[DFT (r2SCAN)] Al6C3N2 in R-3m, (0001) surface (remark: on (0001), C next to Al, H to C): CH4 dissociated-state energy with the fragments next to each other (r2SCAN meta-GGA) = 0.68 eV